InGeTe<sub>3</sub> (space group P-31m), sheet, 1L | PBEsol+D3(BJ) (remark: doubtful: it includes the strain energy of another functional's geometry) | formation energy per atom: 0.0 eV/atom
RhClI<sub>2</sub> (space group C2/m), sheet, 1L | HSE06+D3 | computed energy gap: 2.5 eV
4H(a)-tantalum diselenide, substitutional Ga impurity at the Ta site (GaTa) (site 1 of 3), doped with 6.25% gallium | r2SCAN+D3(BJ) (remark: doubtful) | lattice parameter c: 25.71 Å
CaMg<sub>5</sub>P<sub>4</sub> (space group P-3m1) | GGA-PBEsol | elastic-constant Debye temperature T<sub>D</sub>: 472.6 K
In<sub>3</sub>GaAs<sub>2</sub>Sb<sub>2</sub> (space group Amm2) | GAM | formation energy per atom: -0.1 eV/atom
Zn<sub>8</sub>SeTe<sub>7</sub> (space group P3m1), neutral Zn vacancy (VZn) (site 3 of 8), 48-atom cell, chemical potentials of the pure elements | GGA-PBEsol (remark: doubtful) | formation energy: 2.4 eV
hexagonal pentatitanium trisilicide, substitutional Zn impurity at the Si site (ZnSi), sublattice concentration 1/18 | r²SCAN | length of lattice vector a: 7.450 Å | lattice parameter c: 5.122 Å | average of the 11 shortest interatomic distances from the doping site: 2.735 Å | relative change in mean atomic volume: 0.318 %
Pd2NiGe4 (space group R-3m), (11-20) surface, 9.6 Å film | GGA-PBEsol | density of states N(E) averaged over approximately E<sub>F</sub> ± 0.2 eV: 0.460 states/eV per atom
cadmium indate (space group I4<sub>1</sub>/amd), substitutional Gd impurity at the In site (GdIn), sublattice concentration 1/8 | r²SCAN | cell spin magnetic moment: 7 μ_B | highest spin moment of any atom: 6.905 μ_B
Sc<sub>4</sub>GaN<sub>3</sub> (space group P6<sub>3</sub>/mmc), substitutional S impurity at the N site (SN) (site 1 of 2), doped with 4.17% sulfur | r²SCAN | length of lattice vector a: 3.220 Å | lattice parameter c: 24.46 Å | average of the 6 shortest interatomic distances from the doping site: 2.398 Å | relative change in mean atomic volume: 1.472 %
Ca4RhAu3 (space group R-3m), neutral Au vacancy (8-fold site), 32-atom cell | GGA-PBEsol | density of states N(E) averaged over approximately E<sub>F</sub> ± 0.4 eV: 0.470 states/eV per atom
Ba<sub>3</sub>ScTa<sub>2</sub>O<sub>9</sub> (space group P-3m1), neutral O self-interstitial (O<sub>i</sub>), 30-atom host supercell | r²SCAN | density of states N(E) averaged over approximately E<sub>F</sub> ± 0.4 eV: 0.000 states/eV per atom
Cd<sub>6</sub>SSe<sub>2</sub>Te<sub>3</sub> (space group Pmm2), substitutional Sb impurity at the Se site (SbSe), sublattice concentration 1/4 | GGA-PBEsol (remark: doubtful: it includes the strain energy of another functional's geometry) | substitution energy: 2.0 eV
V<sub>5</sub>Pd(100) slab (space group C2/m), thickness t = 4.4 Å | r²SCAN (remark: doubtful) | density of states N(E) averaged over approximately E<sub>F</sub> ± 0.2 eV: 1.107 states/eV per atom | DOS spin polarization near E<sub>F</sub>: 49.36 % | highest spin moment of any atom: 1.990 μ_B
InAlBP3 (space group Imm2) | r²SCAN | electron band mass: 0.37 m₀
BaSbSe2F (space group P21/c) | rVV10 (remark: doubtful: differences from other cells or methods may come from unequal k-meshes, smearings or other settings) | electron band mass: 0.59 m₀
Rb<sub>2</sub>LiRhH<sub>6</sub>(11-20) slab (space group P-3m1), thickness t = 11.8 Å | HSE | computed energy gap: 3.7 eV
RhCo(10-10) slab (space group P-3m1), thickness t = 9.0 Å | HSE (remark: doubtful: the cells may be in different spin or electronic states, so their differences needn't come from the stated change) | work function Φ: 4.5 eV
BaAg<sub>2</sub>Bi<sub>2</sub>(100) slab (space group P4/nmm), thickness t = 7.4 Å | SevenNet-0 (machine-learned potential) | surface energy γ: 0.3 J/m^2
TaMoSi (space group P-62m), substitutional Sb impurity at the Si site (SbSi) (6-fold site), sublattice concentration 1/9 | r²SCAN | length of lattice vector a: 6.952 Å | lattice parameter c: 3.363 Å | average of the 6 shortest interatomic distances from the doping site: 2.570 Å | relative change in mean atomic volume: 2.665 %
Y<sub>3</sub>MnAl<sub>3</sub>Ge<sub>2</sub> (space group P-62m) | LDA | computed energy gap: 0.0 eV
MgMnC2O6 (space group R-3) | r2SCAN+rVV10 | highest spin moment of any atom: 4.453 μ_B
Ba<sub>2</sub>ThAg<sub>2</sub>Se<sub>5</sub>(010) slab (space group C2/m), thickness t = 6.5 Å | r²SCAN | surface energy γ: 0.8 J/m^2
Na2Li2HfO4 (space group C2/m), neutral Li vacancy, 27-atom cell | GGA-PBEsol | cell spin magnetic moment: 1 μ_B | highest spin moment of any atom: 0.159 μ_B
Zr<sub>7</sub>In (space group Fm-3m), neutral Zr vacancy (VZr) (next to 12 Zr), In-rich limit, 32-atom supercell | PET-OMAD-S (machine-learned potential) | formation energy: 1.4 eV
Al<sub>2</sub>Si<sub>2</sub>O<sub>7</sub> (space group P2<sub>1</sub>/c), neutral Si antisite on the Al site (SiAl), 44-atom host supercell | LDA | cell spin magnetic moment: 1 μ_B | highest spin moment of any atom: 0.532 μ_B
Ru<sub>6</sub>Co<sub>8</sub>CuAg (space group P1) | HSE | net magnetization: 1.2 μB/atom
Cd<sub>8</sub>S<sub>5</sub>SeTe<sub>2</sub> (space group Pmm2) | r²SCAN | length of lattice vector a: 4.321 Å | cell length b: 8.641 Å | lattice parameter c: 12.02 Å
Ti<sub>5</sub>Co<sub>4</sub>Cu (space group P4/mmm) | GGA-PBEsol | incompressibility: 163 GPa
SrPtH<sub>4</sub> (space group Immm) | GGA-PBEsol | electron band mass: 0.26 m₀
W<sub>2</sub>Fe<sub>3</sub>P(10-10) slab (space group P6<sub>3</sub>/mmc), thickness t = 12.3 Å | GGA-PBEsol | net magnetization: 0.4 μB/atom
Sn<sub>5</sub>Ge<sub>6</sub>Si<sub>5</sub> (space group P1), substitutional Al impurity at the Ge site (AlGe) (site 5 of 6), sublattice concentration 1/12 | r²SCAN | substitution energy: 0.0 eV